Crystal; System; Functional; Remark; net Bader charge of the reacting Ti atom at the TS [e]; net Bader charge of the reacting Ru atom at the TS [e]; net Bader charge of the reacting O atom at the TS [e]
pristine TiN(100); reaction RuO4 → RuO2* + O* + O* (in which further bonds part too), 1.16 nm² surface unit cell; r²SCAN+rVV10; other bonds change too; 1.93; 1.09; -1.07